First-principles data

BN (space group Fmm2), sheet, 3 layers by LDA -> electron effective mass 0.42 m0
chalcopyrite cadmium tin phosphide (space group #122) by PBEsol -> electron effective mass 0.04 m0 [experiment: electron mass = 0.036 m_e (chalcopyrite, 300 K)]
Hf$_2$MgO$_6$Zn (space group #146) by r2SCAN -> electron effective mass 0.48 m0
NaBiTi$_2$O$_6$ (sodium bismuth titanate) (space group #146) by mBJ (remark: doubtful) -> electron effective mass 1.85 m0
BiSbScFeO6 (space group R3) by PBEsol (remark: doubtful) -> electron effective mass 3.20 m0
Al$_5$As$_3$GaSb$_3$ (space group #6) by PBE -> electron effective mass 0.11 m0
AgP$_2$SbSe$_6$ (space group #5), 2D form, 2L by PBE (remark: doubtful) -> electron effective mass 0.51 m0
BaSr2Zr2SnO9 (space group Cmmm) by PBE -> electron effective mass 0.52 m0
Al4PAs2Sb (space group P-42m) by PBEsol -> electron effective mass 0.17 m0
monoclinic AlIn4GaN6 (space group Cm, no. 8) by PBEsol -> electron effective mass 0.08 m0
La$_8$O$_4$S$_7$Se (space group #1) by PBEsol (remark: doubtful) -> electron effective mass 1.53 m0
Cd$_2$In$_2$MgO$_8$Si (space group #8) by rSCAN -> electron effective mass 0.25 m0
SSeW (space group #160), 2D form, 1 layer thick by PBE+D3(BJ) (remark: doubtful) -> electron effective mass 0.69 m0
Sb2NbAsO10 (space group Amm2) by PBEsol -> electron effective mass 0.47 m0
HfO$_{10}$ScY$_3$Zr (space group #8) by r2SCAN -> electron effective mass 0.60 m0
ordered Al$_{0.5}$Ga$_{0.5}$P (space group #8) by r2SCAN+D3(BJ) (remark: doubtful) -> electron effective mass 0.36 m0
rhombohedral GaLaO3 (space group R-3c) by r2SCAN -> electron effective mass 0.48 m0
InGaSe2 (space group P-3m1) by rev-vdW-DF2 (remark: doubtful: the gap is so narrow that the bands may be inverted) -> electron effective mass 0.07 m0
Hf$_2$S$_2$Se$_4$Zr (space group #8) by TPSS (remark: doubtful) -> electron effective mass 0.52 m0
Ga$_3$O$_6$Sc (space group #146) by PW91 -> electron effective mass 0.32 m0
Ag$_3$Ge$_2$NaS$_6$ (space group #1) by PBE -> electron effective mass 0.17 m0
MoNbReS$_6$ (space group #8), 2D form, 2L by PBE -> electron effective mass 0.69 m0
S$_2$Se$_4$Sn$_3$ (space group #2) by GLLB-SC (remark: doubtful) -> electron effective mass 0.38 m0
Al$_4$AsB$_4$P$_6$Sb (space group #44) by SCAN (remark: doubtful: the gap is so narrow that the bands may be inverted) -> electron effective mass 0.51 m0